[PET-OMAD-S+D3(BJ) (machine-learned potential)] In5AlSb6 (P31m): volume = 32.4 Å³/atom
[GGA-PBEsol] Zn2Au4Ce (I4/mmm): volume = 18.1 Å³/atom
[rVV10] ZrICl (C2/m): volume = 27.4 Å³/atom
[HSE] Fe2Ir2Rh2Pt3 (Cm) (remark: not the ground state; doubtful): volume = 14.1 Å³/atom